Crystal; Symmetry; Case; Functional; ΔE_RPBE vs. competing-phase mixture [meV atom⁻¹]
cubic scandium thallium boride (Sc3TlB); Pm-3m, no. 221; compare: mixture; RPBE against the same mixture; 64
rhombohedral Li10Cu2BN5; R-3m, no. 166; compare: mixture; RPBE against the same mixture; 47
Zr2NiAl3; P63/mmc; compare: mixture; RPBE against the same mixture; 9
Li2Cr2Si2O11; P1; compare: mixture; RPBE against the same mixture; 13
rhombohedral barium strontium vanadium oxide (Ba2SrV2O8); R-3m, no. 166; compare: mixture; RPBE against the same mixture; 11
Li4In; R-3m; compare: mixture; RPBE against the same mixture; 2
luzonite Cu3AsS4; -; compare: mixture; RPBE against the same mixture; 21
monoclinic intermetallic Mg2Ru5Sn3; C2/m, no. 12; compare: mixture; RPBE against the same mixture; 29
hexagonal lanthanum nickel antimonide (LaNiSb); P63/mmc, no. 194; compare: mixture; RPBE against the same mixture; -14
hexagonal calcium beryllium silicide (CaBeSi); P63/mmc, no. 194; compare: mixture; RPBE against the same mixture; 30
rhombohedral intermetallic Li5Ga2; R-3m, no. 166; compare: mixture; RPBE against the same mixture; -5
rhombohedral calcium manganese technetium oxide (CaMnTc2O6); R3, no. 146; compare: mixture; RPBE against the same mixture relaxed again; 91
CrOCl; Pmmn; compare: mixture; RPBE against the same mixture; 8
monoclinic rubidium strontium hafnium oxide (Rb2SrHfO4); P2/c, no. 13; compare: mixture; RPBE against the same mixture; 65
Cs2Mn3Te4; Ibam; compare: mixture; RPBE against the same mixture; -98
monoclinic sodium zinc cobalt oxide (Na2ZnCo2O5); C2/m, no. 12; compare: mixture; RPBE against the same mixture; 48
orthorhombic tantalum iron arsenide (TaFeAs); Pnma, no. 62; compare: mixture; RPBE against the same mixture; 4
Ta3C2N; P63/mmc; compare: mixture; RPBE against the same mixture; 20
monoclinic Bi3ThO4F5; P21/m, no. 11; compare: mixture; RPBE against the same mixture; 16
monoclinic rubidium scandium tin selenide (Rb2Sc2SnSe5); P21/m, no. 11; compare: mixture; RPBE against the same mixture; -18
monoclinic calcium aluminum oxide (CaAl2O4); P21/m, no. 11; compare: mixture; RPBE against the same mixture; 49
SrCa2Zr2O7; Cmc21; compare: mixture; RPBE against the same mixture; 11